1. gas-phase ion-pair formation e⁻ + Sb(vinyl)Cl2 → Sb(vinyl)Cl⁺ + Cl⁻ + e⁻: r2SCAN-D4//ωB97X-D3(BJ) (remark: not checked against measurements) 0 K thermochemical threshold energy 7.59 eV
2. InAs (F-43m) with Cd on 3.12% of the In sites (5.6×10²⁰ cm⁻³), periodic array of neutral dopants, at the undoped r2SCAN+rVV10 lattice, no spin-orbit coupling: HSE06 on r2SCAN geometries (remark: not checked against measurements) dopant-induced VB edge shift (host-core reference) 0.083 eV, band-unfolding weight of the VBM state 98 %, Cd contribution to the valence band maximum 1.7 %, doping-induced conduction band edge shift (aligned at the host cores) 0.069 eV, fraction of spectral weight preserved at the conduction band edge 99 %, fraction of the conduction band edge state on cadmium 1.1 %
3. gas-phase reaction BCl2 → BCl + Cl: a collision-limit estimate on ωB97M(2)//PBE0-D3(BJ) (remark: not checked against measurements) upper limit of log10 k∞ (k∞ in s⁻¹) at 200 °C -21.6, upper limit of log10 k∞ (k∞ in s⁻¹) at 300 °C -15.1, upper limit of log10 k∞ (k∞ in s⁻¹) at 400 °C -10.6
4. low-density non-crystalline InGaZnO4 (mass density 5.24 g/cm³), O atom (bonded to 1 In, 1 Ga and 1 Zn at 1.81 to 2.09 Å), pristine structure from quench run 5: LAK on r2SCAN geometries (remark: such values missed their lab check; a learned potential made the glass) ¹⁷O C_Q 3.91 MHz
5. Si-for-Al substitution at the coincidence-type interphase boundary between (111)-oriented Al3Sc and (0001)-oriented Ti, interfacial solute density of one atom per 0.87 nm², 1:4 surface cells in coincidence at 0°, titanium layer strained by -1.6% and -1.6%: DFT-PBEsol (remark: the same calculation in r2SCAN missed its lab check; an idealized interface, with no sites tried inside the Ti; a lower structure may exist; a lower, rearranged form isn't counted; the conductor would break within itself first) Rice-Wang change in work of separation per solute atom, solute on the Al3Sc fracture surface (negative if embrittling) -0.04 eV
6. amorphous SiO2 with 4.1 OH/nm², tetrakis(ethylmethylamido)hafnium adsorbed on a full inhibitor layer of bis(dimethylamino)dimethylsilane (bound by SiMe2(NMe2)2 + H* → SiC4H12N* + C2H7N; 2.1 per nm²), less one molecule per cell,, 1.45 nm² periodic slab model: r2SCAN+rVV10 (remark: not checked against measurements; one patch of a glass that a learned potential made; the reference layer relaxed to a lower form; the slab has a lower form) E_ads of the molecule (negative = bound) -0.89 eV
7. alpha-GeSe, antimony-for-germanium substitution (SbGe): r2SCAN+rVV10 net atomic charge of Sb from Bader analysis, defect charge state +1 0.98 e, net atomic charge of Sb from Bader analysis, defect charge state -1 0.58 e
8. (110) CuCl surface, top Cu atom (originally bonded to 3 Cl) carrying 1 NH2 (the surface has 1 Cl fewer), in-plane supercell area: 1.60 nm2: r2SCAN+rVV10 (remark: the whole slab distorted, so it may not be the real surface) Bader charge on Cu 0.58 e, overall QTAIM (Bader) charge of the ligands -0.43 e, Δz of the Cu atom (positive outward) 0.56 Å, shortest copper–surface bond length 2.15 Å, number of remaining Cu–surface bonds 1
9. the gas-phase dissociative electron attachment e⁻ + GaH2(NH2) → GaH(NH2) + H⁻: PBE0-D3(BJ)//ωB97X-D3(BJ) (remark: not checked against measurements) 0 K thermochemical threshold energy 2.75 eV
10. monoclinic HfO2 in #14, magnesium-for-hafnium substitution (MgHf), charge -1, spin 1/2, about C1 symmetry, nucleus: O with 3 Hf at 2.04 to 2.18 Å, 2.71 Å from the atom with the most spin: DD-PBE0 on HSE06 geometries (remark: this charge is never the stable one) ¹⁷O isotropic hyperfine coupling constant -10.1 MHz, ¹⁷O anisotropic hfi parameter (A∥ − a)/2 -8.53 MHz, Voronoi spin population of the atom 0.048 electrons
11. an O vacancy holding one H in amorphous In-Ga-Zn oxide (In:Ga:Zn = 1:1:2), charge -1, with H bonded to Ga at 1.65 Å, Zn at 1.82 Å, In at 2.22 Å, and 2.62 Å from the nearest O: DFT-r2SCAN (remark: a learned potential made the glass; this method's wavenumbers just missed their lab check) ω_max of H (harmonic) 1657 1/cm, QB(H) -0.49 e
12. zinc-blende AlAs in F-43m, vacancy on Al's site, charge -3, no free-carrier scattering: PBEsol (partly with r2SCAN force constants) + T-matrix and Boltzmann transport (remark: the same calculation in r2SCAN missed its lab check on dopants that give free carriers; the defect's scattering is probably a little low; the change in the bonds probably reaches beyond the atoms calculated; a lower structure may have been missed; this charge state may not be the stable one) defect concentration for a 10% reduction in lattice thermal conductivity at room temperature 2.5e+18 per cm³, defect concentration for a 50% reduction in lattice thermal conductivity at room temperature 3.8e+19 per cm³
13. rhombohedral potassium copper antimonide (KCu4Sb2) in #166, r²SCAN geometry: LAK + Boltzmann transport with a constant mean free path (remark: the same calculation in r2SCAN missed its lab check; the mean Hall coefficient's sign depends on the scattering that is assumed; so anisotropic that a polycrystal's value can lie far from the mean; numerically unsure, as it hardly conducts in one direction) ordinary low-field Hall coefficient RH for B ∥ a at 295 K (negative for electrons) 19.0 ×10⁻¹⁰ m³/C, low-field ordinary Hall coefficient RH at 295 K for B ∥ c 5.95 ×10⁻¹⁰ m³/C, ordinary Hall effect (OHE) coefficient averaged over orientations at 295 K (weak field, negative for electrons) 14.7 ×10⁻¹⁰ m³/C
14. hexagonal Ru in #194, suspended (0001)-oriented film, 1.71 nm in thickness,, thickness: 8 atomic layers, top-side adsorbate: ordered N at 7.9 atoms/nm², temperature: 300 K, transport direction: [1-100]: DFT-r2SCAN (remark: not checked against measurements) width-normalized ballistic conductance 28.4 G₀/nm, ballistic Landauer conductance per cross-sectional area G/A 1.29 ×10¹⁵ S/m², per-area ballistic conductance ratio (G/A)/(G/A)_bulk 0.917, conductivity ratio σ/σ_bulk assuming equal, constant relaxation times 0.644, ballistic conductance relative to the clean film along the same crystal direction 0.862
15. inward diffusion of H at the Si-terminated C54-TiSi2(111) surface, axes a < b < c, the most weakly bound atom of an adsorbed layer of 10.3 H atoms/nm² (7 per cell), with the others left on the surface, from its most stable site up to 2.15 Å deep to that 2.15 to 4.3 Å deep: BEEF-vdW on rescaled rev-vdW-DF2 geometries (remark: not checked against measurements; the clean surface is partly reconstructed; the shallow and deep sites lie at nearly one depth; the layer reconstructs the surface, and other reconstructions may be lower) effective barrier for the overall process, ZPE not included 0.06 eV
16. TaN in P-6m2, free-standing 1.3 nm thick (0001) film, 9 atomic layers, both faces Ta-terminated: RPBE on rescaled r2SCAN geometries (remark: functionals differ widely on its moments) DOS at EF 0.371 states/(eV atom)
17. In-Ga-Zn oxide (amorphous, 3:2:1 metal atomic ratio), O atom (bonded to 2 In and 1 Ga; 3.31 Å from the defect) at an O vacancy (charge 0; the missing O was bonded to 3 In and 1 Ga; nearest metals In at 1.4 Å, Ga at 2.1 Å, In at 2.3 Å, In at 2.6 Å and Zn at 3.3 Å): HSE06 on r2SCAN geometries (remark: such values missed their lab check; a learned potential made the glass; it may ionize in a larger cell) ¹⁷O C_Q 5.87 MHz
18. α-Al2O3, iridium-for-aluminum substitution (IrAl), neutral defect, directionally averaged: HSE06 (partly with r2SCAN force constants) + T-matrix and Boltzmann transport (remark: the same calculation in r2SCAN missed its lab check) κL at room temperature with 1 × 10¹⁷ defects/cm³ 37.3 W/mK, phonon thermal conductivity at room temperature and a defect density of 1 × 10¹⁸ cm⁻³ 37.0 W/mK, κL at room temperature with 1 × 10¹⁹ defects/cm³ 34.6 W/mK, lattice thermal conductivity κL (300 K, 1e20 defects/cm³) 24.7 W/mK, phonon thermal conductivity at room temperature and a defect density of 1 × 10²¹ cm⁻³ 10.7 W/mK
19. H-terminated Si(111) (one H per surface Si atom), etch step (*Si)3Si• + CHF3(g) → (*Si)3SiF + CHF2(g) (the dangling bond taking F from CHF3), lateral cell size: 1.15 nm²: HSE06-D3(BJ)//r2SCAN+rVV10 (remark: not checked against measurements) initial-state adsorption energy Ead (negative for binding) -0.14 eV, energy of reaction for infinitely separated reactants and products -0.22 eV, reaction energy ΔEr (free reactants to adsorbed products, desorption excluded) -0.34 eV, desorption energy E_des of the volatile product 0.13 eV
20. bimolecular oxidative-addition reaction between Pt(CH3)2(g) and N2H4(g) producing Pt(CH3)2(NH2)2(g): ωB97X-D3(BJ) first reactant's Hirshfeld charge on platinum 0.17 e, bond length r(N–N) for the reacting bond of reactant 2 1.42 Å, N–N Mayer BO (reacting bond of reactant 2) 1.08, Hirshfeld atomic charge of N at the reaction center in reactant 2 -0.23 e
21. dissociative electron capture by gaseous SiH3(NC4H8) to give SiH2(NC4H8)⁻ and atomic hydrogen, ligand: pyrrolidino: PBE0-D3(BJ)//ωB97X-D3(BJ) (remark: not checked against measurements) 0 K thermochemical threshold energy 2.54 eV
22. non-crystalline SiO2 with 1 mol of OH per 6 mol of Si (simulation cell Si36O75H6), one Kr atom: r2SCAN on r2SCAN+rVV10 geometries (remark: not checked against measurements; the glass is a bond-switching model) 5-cell median of the bottleneck energy on the easiest permeation path through the glass, relative to the permeant in vacuum 1.62 eV, median diffusion activation energy ED (5 cells, maximum along the most favourable pathway through the glass, measured from the most stable site) 1.73 eV
23. Hf0.5Zr0.5O2 (polar orthorhombic Pca2₁) doped with Gd on 6.25% of the cation sublattice and charge-balanced by vacancies on 1.56% of O sites, (001) layer biaxially strained by +3%, one Hf15Zr15Gd2O63 quasirandom cell, no configurational averaging: HSE06 on r2SCAN+rVV10 geometries (remark: not checked against measurements; 4f levels left out) computed VBM–CBM gap (counting any defect levels) 4.87 eV
24. CCCHCHCCHO/Mo(111): optB88-vdW//rev-vdW-DF2 (remark: the same calculation in rev-vdW-DF2 missed its lab check) energy of formation from CH4(g), H2O(g) and H2(g) 4.57 eV
25. reaction of H2O with Ge(OH)2(OGeH3)2 in water to give GeH3(OH) and Ge(OH)3(OGeH3), undissociated solutes at 1 mol L⁻¹ in pure water, no explicit solvent molecules: r2SCAN-D4/SMD//B3LYP-D4 (remark: checked against only a few measurements) ΔG_rxn at 25 °C -6.7 kJ/mol
26. Mo2N (fcc metal with ordered N in half of its octahedral holes)(001) / bcc Mo(110) junction, sequence from the lowest layer up, 3:8 near-coincidence of surface cells, strains within 2.4%, 8° rotation between one crystal's close-packed rows and the next's: PBEsol + Landauer transport (remark: the same calculation in r2SCAN missed its lab check on sharp joins of pure metals; an idealized interface; may not be converged) specific resistance 1.64 fΩ m², mode-averaged reflection probability of electrons injected from the bottom Mo2N electrode 53.9 %, mean reflection coefficient for electrons arriving from the top Mo layer 69.3 %, G/A (Landauer) 0.3748 ×10¹⁵ S/m²
27. AlN(10-10), with one NH2 on each top Al and one H on each top N, after adsorbing 4.3 HF per nm², reaction HF(g) → HF(surface, split or whole), in-plane supercell area: 0.93 nm2: r2SCAN+rVV10 (remark: not checked against measurements) coverage-averaged reaction energy, 0 → this coverage -1.76 eV, average reaction energy from 2.2 per nm² to this coverage -1.66 eV
28. clean (100) surface of tungsten, one impact of a neutral 8 eV He atom, incident along the normal, on a line that passes 0.55 Å from W at the top and 1.49 Å from W 1.5 Å below the top, slab at 0 K: r2SCAN molecular dynamics (remark: not checked against measurements; the error in the total energy is over a tenth of the energy lost; one trajectory, not a mean) E_kin(reflected He) 7.57 eV, fraction of incident energy retained by the reflected He 94.7 %
29. β-Si3N4(0001) termination carrying 6.0 NH2 + 6.0 NH per nm², Cl atom (in AlCl2H5HfN3; bonded to Al) of the adsorbed product of the step Hf-N-H* + AlCl3 → Hf-N-AlCl2* + HCl (earlier: HfCl4 binds at N-H and loses Cl as HCl, then NH3 replaces the grafted group's Cl with NH2, releasing HCl (three times)), at a coverage of 0.67/nm²: PBEsol ΔSCF on r2SCAN+rVV10 geometries (remark: not checked against measurements; the product may have lower forms) EB(Cl 2p3/2) − EB(Cl 2p3/2, Cl bonded to Al in AlCl3 gas) -3.84 eV
30. In-Ga-Zn oxide (amorphous, 3:1:2 metal atomic ratio), O atom (bonded to 1 In, 2 Ga and 1 Zn; 3.11 Å from the defect) at an O vacancy (charge +2; the missing O was bonded to 2 In and 1 Ga; nearest metals In at 2.2 Å, In at 2.5 Å, Ga at 3.0 Å, Ga at 3.1 Å and In at 3.3 Å): DFT-r2SCAN (remark: not checked against measurements; a learned potential made the glass; includes a lasting rearrangement of the glass; without the cell's charged background, about 0.2 eV higher per unit of positive charge; with the core hole its sign may differ) initial-state O 1s core-level shift (CLS) from the mean O binding energy in the defect-free film -0.09 eV, O 1s BE shift (initial state only, same atom, defective minus pristine) -0.33 eV
31. CH3C(CH2)N(a) → CH3C(CH)N(a) + H(a) on the Al-terminated (110) face of Al3Ta: harmonic transition-state theory on r2SCAN+rVV10//rev-vdW-DF2 (remark: the same calculation in rev-vdW-DF2 missed its lab check on barriers) log10 of the forward rate coefficient in s⁻¹ at 200 °C -1.1, log10 of the forward rate coefficient in s⁻¹ at 300 °C 1.3, log10 of the forward rate coefficient in s⁻¹ at 400 °C 3.0, base-10 logarithm of the per-site reverse rate constant in s⁻¹ at 300 °C and unit coverages 3.7
32. In-Ga-Zn oxide (amorphous, 5:1:3 metal atomic ratio), O atom (bonded to 4 In; 2.89 Å from the defect) at an O vacancy holding one H (charge +1; as H on metal; the missing O was bonded to 2 In and 1 Zn; nearest metals In at 2.1 Å, In at 2.1 Å, Zn at 2.2 Å, In at 3.2 Å and Zn at 3.2 Å): LAK on r2SCAN geometries (remark: such values missed their lab check; a learned potential made the glass) ¹⁷O C_Q -2.44 MHz